Computed values

1. Ru(CH$_{2}$CHCCH$_{2}$) on Ru(10$\bar{1}$5): r²SCAN+rVV10//rev-vdW-DF2 (remark: the same calculation in rev-vdW-DF2 missed its lab check) formation energy (reference species: Ru(s), CH$_{4}$(g), H$_{2}$(g)) 3.17 eV